Calculated properties

hybrid DFT (HSE06) run on monoclinic SnVSe4 [C2/m] finished: maximum spin magnetic moment on a single atom = 1.753 Bohr magnetons
DFT (r2SCAN) run on RhGa2 [P4/mmm], on the lattice of CoGa2 finished: mean density of states in a window of roughly ±0.2 eV centred on E_F = 0.372 states/eV per atom, average electron speed at the Fermi level = 8.318 10⁵ m/s
DFT-PBEsol run on SiZrTi2O8 [P422] finished: ΔH_f = -2.80 eV atom⁻¹
DFT-PBEsol run on MnCoNi2 [Pmmm], +0.75% biaxial strain in the (001) plane finished: longest Ni bond length in the first coordination shell = 2.512 Å, strain perpendicular to the (001) plane = -0.434 %
DFT-PBEsol run on YbFe2Ge2 [I4/mmm], spins alternating (001) planes finished: magnetization M = 0.00 μ_B/atom
DFT-PBEsol run on In4GaSb5 [I-4], +2.25% shear strain between [001] and [100] finished: mean nearest-neighbor separation = 2.736 Å, minimum first-shell coordination distance d_min of In = 2.808 Å, longest In bond length in the first coordination shell = 2.834 Å
DFT (r2SCAN) run on rhombohedral perovskite AlLaO3 finished: lattice parameter along the a axis = 5.364 Å, c-axis length = 13.10 Å, ρ_calc = 6.530 g/cm³, mean nearest-neighbor separation = 2.025 Å, minimum first-shell coordination distance d_min of La = 2.521 Å, longest La bond length in the first coordination shell = 2.843 Å; vs experimental value: a = 3.788 Å (pseudocubic, single crystal, pseudocubic cell), density 6.51 g/cm³ (pseudocubic perovskite, single crystal, 298 K)
DFT (r2SCAN) run on S [Cmcm] finished: electron effective mass m* = 0.38 m_0
DFT (r2SCAN) run on trigonal ZrSrSeO6 [P312] finished: ΔH_f = -2.31 eV atom⁻¹
HSE06+D3 run on monoclinic C4H6O2 [P2_1/c], pressurized to 1.5 GPa finished: calculated VBM–CBM gap = 6.75 eV
PET-OMAD-S+D3(BJ) (machine-learned potential) run on rhombohedral In7As5Sb2 [R3m] finished: B_0 = 55 GPa
DFT (r2SCAN) run on Cu3NbSeTe3 [R3m] (remark: without LO-TO splitting) finished: maximum zone-center phonon frequency (no LO-TO splitting) = 299 1/cm
HISS+SOC run on tetragonal Au2Mo3 [I4/mmm] finished: mean density of states in a window of roughly ±0.2 eV centred on E_F = 0.376 states/eV per atom
HSE03 run on TiNbW2Al12 [Pmmm], +0.5% uniaxial strain along [100] finished: mean density of states in a window of roughly ±0.4 eV centred on E_F = 0.272 states/eV per atom
DFT (r2SCAN) run on rhombohedral TlHf2N [R3m] finished: ρ_calc = 14.14 g/cm³, mean nearest-neighbor separation = 2.453 Å, lattice parameter along the a axis = 3.247 Å, c-axis length = 22.19 Å, avg. NN distance at the Tl site (12 neighbors) = 3.171 Å
rVV10 run on orthorhombic Sn8AuAg [C222] finished: mean density of states in a window of roughly ±0.2 eV centred on E_F = 0.465 states/eV per atom
hybrid DFT (HSE06) run on zircon-type LuAsO4 finished: strong optical absorption onset E_onset at 10 μm⁻¹ = 7.148 eV, R at 589 nm = 7.949 %, optical constant n at 589 nm = 1.785, k at 589 nm = 0.000, optical constant n at 193 nm = 2.101, k at 193 nm = 0.070
DFT-PBEsol run on monoclinic ordered Hg0.2Cd0.8Te [Cm], lattice parameters set to HgZn4Te5 values finished: harmonic average of the effective mass of holes over crystal directions = 0.127 m_0
MACE-MPA-0 (machine-learned potential) run on trigonal Ga2NiRh3 [P-3m1] finished: elastic constant C44 = 55.05 GPa, VRH Poisson's ratio = 0.369, longitudinal wave speed c_L in a polycrystal = 5.152 km s⁻¹, transverse elastic wave velocity in the polycrystal = 2.349 km s⁻¹, Θ_D (elastic) = 330.9 K
DFT (r2SCAN) run on W2Ru4IrPt [C2], Amm2 order finished: lattice parameter along the a axis = 5.510 Å, lattice constant b = 9.444 Å, c-axis length = 4.377 Å, ρ_calc = 16.90 g/cm³, mean nearest-neighbor separation = 2.678 Å
PBEsol+DMFT run on RuCo5 [P-62m] finished: max. long-lived d moment (PM state) = 0.510 Bohr magnetons, largest instantaneous d-shell magnetic moment = 1.563 Bohr magnetons, quasiparticle mass renormalization = 1.783
DFT-PBEsol run on orthorhombic V2Sc7Te2 [Imm2] finished: ΔH_f = -0.28 eV atom⁻¹
HLE17 run on tetragonal CdAs2 [I4_122], under biaxial strain of +1.6% in the (100) plane (remark: doubtful) finished: electron effective mass m* = 0.22 m_0; vs experimental value: unstrained CdAs2 (I4122): electron mass 0.2 m_e
hybrid DFT (HSE06) run on monoclinic Al6PAs2Sb3 [Cm] finished: calculated VBM–CBM gap = 1.37 eV
hybrid DFT (HSE06) run on orthorhombic ordered Mg0.25Zn0.25Hg0.5Se0.25Te0.75 [Pmm2] finished: lattice parameter along the a axis = 4.473 Å, lattice constant b = 8.950 Å, c-axis length = 6.305 Å, ρ_calc = 6.268 g/cm³, mean nearest-neighbor separation = 2.656 Å
DFT-PBEsol run on Yb3Ag2HgGe3 [Ima2] finished: relative energy E_rel (reference: Amm2 ordering) = 4.126 meV per atom
DFT (r2SCAN) run on rhombohedral Nb3Hf4C6 [R-3m] finished: mean atomic volume = 13.7 Å3/atom
DFT-PBEsol run on TiMn2Fe5 [I4/mmm], +3% biaxial strain in the (001) plane, other dimensions held (remark: doubtful: it relaxed to a cell whose proportions differ from the given one's by over 8%) finished: mean density of states in a window of roughly ±0.2 eV centred on E_F = 1.083 states/eV per atom, spin polarization near the Fermi level = -5.02 %, maximum spin magnetic moment on a single atom = 1.834 Bohr magnetons, strain energy E_s = 27.41 meV per atom, direction-averaged in-plane stress σ_ip (positive for tension) = 12.46 GPa
hybrid DFT (HSE06) run on monoclinic MoCrV8 [C2/m], lattice parameters set to TaV8Mo values finished: calculated VBM–CBM gap = 0.00 eV
PBEsol+DMFT run on trigonal Sn3MoSe8 [P3m1] finished: max. long-lived d moment (PM state) = 0.921 Bohr magnetons, largest instantaneous d-shell magnetic moment = 2.088 Bohr magnetons, quasiparticle mass renormalization = 1.807
DFT-PBEsol run on RbF5 [I41/amd], on the lattice of KF5 finished: electron effective mass m* = 0.42 m_0
MS-B86bl run on cubic Rh7Ti [Fm-3m], +2% (110) biaxial strain, out-of-plane dimension fixed (remark: doubtful: the k-mesh, or the interpolation on it, may be too coarse) finished: mean density of states in a window of roughly ±0.2 eV centred on E_F = 0.888 states/eV per atom